Computed values

carbon-bridged OSG (SiCOH) with bridging CH2:O = 1:3 (model Si32C16O48H32), one CO molecule, at one cell's bottleneck, in a ring of 7 Si and 7 O atoms, centred 2.46 Å from the nearest atom of the undisturbed glass, closest contact C to O 2.69 Å
functional: PBE0-D3(BJ) on r2SCAN+rVV10 geometries
remark: not checked against measurements; the glass is a bond-switching model
energy barrier for permeation from the gas phase to the highest saddle point on the most favourable path through the glass: 0.39 eV
activation energy for diffusion, from the most stable site to the top of the easiest path through the glass: 0.68 eV

Fe substituting for Al at the 180° domain wall on (11-20) in wurtzite AlN, the armchair inversion boundary, charge 0, one defect per 107 Å² of wall
functional: r2SCAN+rVV10
remark: not checked against measurements
binding energy of the defect to the domain wall, positive for attraction: 0.006 eV
absolute energy difference between the two domains: 0.000 eV

aqueous cleavage of the Si-Si bond of SiH2(OH)-SiH2BH3⁻ (a cluster model of boron-doped silicon) by water, 3 further explicit waters, in pure water, direct path with no adduct
functional: B3LYP-D4/C-PCM
remark: this method missed its lab check
Gibbs free energy increase at 25 °C between the two points that define the ωB97M-V barrier: 187.6 kJ/mol

CH3CH2C(C)(O)CHCC/Ru(10-15)
functional: rev-vdW-DF2
remark: this method missed its lab check
energy of formation from CH4(g), H2O(g) and H2(g): 5.54 eV

the second transition state in the aqueous cleavage of the Si-O bond of Si(OH)2-O in the ring Si(OH)2O(Si(OH)2O) (a cluster model of strained SiO2) by water (helped by H3PO4), 3 further explicit waters, etchant at 1 mol/L, associative path; at this point: H transfer
functional: ωB97M-V/SMD//B3LYP-D4
Wiberg bond index (WBI) for the Si-O bond to the departing group: 0.60
partial charge on the central Si from IAO population analysis: 1.88 e
IAO-derived partial atomic charge on the O being displaced: -1.02 e

dimer-reconstructed Si(100)-(2×1) surface with each dimer atom capped by one Cl, etch step (*Ge)(*Si)SiCl2 + HCl(g) → (*Si)SiCl3 + *GeH (HCl breaking the Si-Ge back bond; once the site has reacted with 1 Cl2; Ge in place of one of the site's Si neighbours), 1.18 nm² cell
functional: r2SCAN+rVV10
remark: includes the strain of a crowded layer
ZPE(TS) − ZPE(adsorbed state): -0.05 eV
ΔZPE of the transition state relative to the separated reactants: -0.01 eV
zero-point energy change upon adsorption prior to reaction: 0.03 eV
ZPE(product) − ZPE(separated reactants): 0.08 eV

wurtzite-structure AlN containing 16.7 at.% zinc and 8.33 at.% vanadium relative to total cations, stress-free, one quasi-random Al36Zn8V4N48 cell
functional: LDA
remark: not checked against measurements
a: 3.113 Å
c-axis length: 4.988 Å

an isolated pair of neutral Be and In atoms, lowest electronic state found, spin-unrestricted
functional: scalar-relativistic r2SCAN
spin-squared expectation value ⟨S²⟩ at 0.4 Å: 0.76
spin-squared expectation value ⟨S²⟩ at 0.45 Å: 0.76
spin-squared expectation value ⟨S²⟩ at 0.5 Å: 0.76
spin-squared expectation value ⟨S²⟩ at 0.6 Å: 3.76
spin-squared expectation value ⟨S²⟩ at 0.7 Å: 3.76
spin-squared expectation value ⟨S²⟩ at 0.8 Å: 3.75

the aqueous conversion of [Zr(C2H5NO2)(OH)2(H2O)4]²⁺ (distorted dodecahedral, singlet, ligand bound by 2 carboxyl O, protonated at amine N) to [Zr(C2H5NO2)(OH)2(H2O)5]²⁺ (dodecahedral, singlet, ligand bound by 1 carboxyl O, protonated at amine N), balanced by liquid water; ligand, in any protonation state: glycinate
functional: LC-ωPBE-D3(BJ)/SMD//B3LYP-D4 with no outer waters
remark: not checked against measurements
ΔG°(25 °C): 18.6 kJ/mol

O_i point defect near the interface of a-HfO2 on a-In3GaZn2O8, 2.8 Å into the amorphous HfO2 from interface 1, bonded to 3 Hf + 1 O at charge +2, bonded to 3 Hf at charge -2
functional: HSE06
remark: one site in one model; includes a wider rearrangement of the stack; the defect moves or rebonds away from this site; this method missed its lab check; includes rebonding
mass-weighted atomic displacement on charge capture or emission, ΔQ (0/-2): 12.4 amu^½ Å

Pca2₁ Hf0.5Zr0.5O2 with 6.25% La on cation sites, compensated by vacancies on 1.56% of O sites, (111) film at 0% biaxial strain, one quasi-random Hf15Zr15La2O63 cell
functional: r2SCAN+rVV10
crystal volume per cation-sublattice site: 34.19 Å^3
mean polar shift of the anions from ideal fluorite positions: 0.276 Å
average in-plane normal stress, (σ1 + σ2)/2, tension positive: 0.2 GPa

C out-diffusion at the Pd(111) surface, 1.7 C atoms/nm², from its most stable site up to 2.15 Å deep to that on the surface
functional: r2SCAN+rVV10 + harmonic transition-state theory on rescaled rev-vdW-DF2 geometries and vibrations
log10 of the rate coefficient in 1/s at 200 °C: 2.7
log10 of the rate coefficient in 1/s at 300 °C: 4.4
log10 of the rate coefficient in 1/s at 400 °C: 5.7